First-principles data

According to r2SCAN+rVV10, a Bi (0001) contact to monolayer h-BN has an energy per unit area to separate the interface into unrelaxed slabs of 0.224 J m-2, an interlayer distance of 3.62 Å, a contact work function of 4.073 eV and a vacuum-level shift ΔE$_{vac}$ upon sheet adsorption of -0.250 eV.
According to r2SCAN+rVV10, a Mo (100) contact to monolayer Sb$_{2}$Te$_{3}$ (remark: the sheet didn't stay whole) has an energy per unit area to separate the interface into unrelaxed slabs of 3.960 J m-2, an interlayer distance of 1.878 Å, a contact work function of 3.958 eV and a vacuum-level shift ΔE$_{vac}$ upon sheet adsorption of 0.453 eV.
At the r2SCAN+rVV10 level, a WSi$_{2}$ (110) contact to monolayer PdSe$_{2}$ (remark: the sheet didn't stay whole) shows an energy per unit area to separate the interface into unrelaxed slabs of 2.798 J m-2, an interlayer distance of 2.57 Å, a contact work function of 4.296 eV and a vacuum-level shift ΔE$_{vac}$ upon sheet adsorption of 0.873 eV.
At the r2SCAN+rVV10 level, a PdTe$_{2}$ contact to monolayer GaTe shows an energy per unit area to separate the interface into unrelaxed slabs of 0.325 J m-2, an interlayer distance of 3.19 Å, a contact work function of 4.803 eV and a vacuum-level shift ΔE$_{vac}$ upon sheet adsorption of -0.223 eV.
At the r2SCAN+rVV10 level, a graphite contact to monolayer HfSe$_{2}$ shows an energy per unit area to separate the interface into unrelaxed slabs of 0.289 J m-2, an interlayer distance of 3.547 Å, a contact work function of 4.306 eV and a vacuum-level shift ΔE$_{vac}$ upon sheet adsorption of 0.675 eV.
At the r2SCAN+rVV10 level, a Pd (100) contact to monolayer MoSi$_{2}$N$_{4}$ shows an energy per unit area to separate the interface into unrelaxed slabs of 0.692 J m-2, an interlayer distance of 2.533 Å, a contact work function of 5.149 eV and a vacuum-level shift ΔE$_{vac}$ upon sheet adsorption of -1.153 eV.
According to r2SCAN+rVV10, monolayer MoSi2N4 on Pt3Sn(111) has an energy per unit area to separate the interface into unrelaxed slabs of 0.502 J m-2, an interlayer distance of 3.169 Å, a contact work function of 5.230 eV and a vacuum-level shift ΔE$_{vac}$ upon sheet adsorption of -1.034 eV.
According to r2SCAN+rVV10, an Os (10$\bar{1}$0) contact to monolayer α-In$_{2}$Se$_{3}$ (octahedral In down) (remark: the sheet didn't stay whole) has an energy per unit area to separate the interface into unrelaxed slabs of 3.896 J m-2, an interlayer distance of 1.926 Å, a contact work function of 5.197 eV and a vacuum-level shift ΔE$_{vac}$ upon sheet adsorption of -0.850 eV.
At the r2SCAN+rVV10 level, a Ti$_{3}$C$_{2}$Cl$_{2}$ contact to monolayer WSSe (Se side down) shows an energy per unit area to separate the interface into unrelaxed slabs of 0.289 J m-2, an interlayer distance of 3.373 Å, a contact work function of 4.536 eV and a vacuum-level shift ΔE$_{vac}$ upon sheet adsorption of 0.800 eV.
At the r2SCAN+rVV10 level, a Rh (100) contact to monolayer PdSe$_{2}$ (remark: the sheet didn't stay whole) shows an energy per unit area to separate the interface into unrelaxed slabs of 2.326 J m-2, an interlayer distance of 2.024 Å, a contact work function of 5.192 eV and a vacuum-level shift ΔE$_{vac}$ upon sheet adsorption of -0.057 eV.
According to r2SCAN+rVV10, a Cu (100) contact to monolayer h-BN has an energy per unit area to separate the interface into unrelaxed slabs of 0.413 J m-2, an interlayer distance of 3.184 Å, a contact work function of 4.595 eV and a vacuum-level shift ΔE$_{vac}$ upon sheet adsorption of -0.847 eV.
At the r2SCAN+rVV10 level, a NbSe$_{2}$ contact to monolayer MoTe$_{2}$ shows an energy per unit area to separate the interface into unrelaxed slabs of 0.363 J m-2, an interlayer distance of 3.386 Å, a contact work function of 5.796 eV and a vacuum-level shift ΔE$_{vac}$ upon sheet adsorption of -0.725 eV.